| formula | space group | system | functional | atomic volume [Å^3/atom] |
|---|---|---|---|---|
| CdHgPBr | Pmm2, #25 | +1.5% uniaxial deformation along [010] | MACE-MPA-0 (machine-learned potential) | 31 |